Calculated properties

formula & case & theory & remark & result \\
\hline
O vacancy with added N near the amorphous HfO₂/amorphous In₃GaZn₂O₈ interface & depth in a-In₃GaZn₂O₈ = 0.5 Å, relative to interface 2 & HISS & one site in one model; a metastable level in HSE06; the glass itself may hold the carrier; the defect moves or rebonds away from this site; includes a wider rearrangement of the stack; the same calculation in HSE06 missed its lab check & (+5/+4) charge transition level above the VBM of amorphous In₃GaZn₂O₈ 2.26 eV \\
near-interfacial O_i defect in an a-Al₂O₃/a-In₃GaZn₂O₈ stack & depth 2.3 Å in amorphous Al₂O₃ measured from interface 1, 2 O bonds in the +2 charge state, 1 Al + 1 In + 1 Zn bonds in the -2 charge state & TASK & one site in one model; a metastable level in HSE06; the glass itself may hold the carrier; the defect moves or rebonds away from this site; its depth differs with its charge; the same calculation in HSE06 missed its lab check & (0/-1) charge transition level above the VBM of amorphous In₃GaZn₂O₈ 0.45 eV \\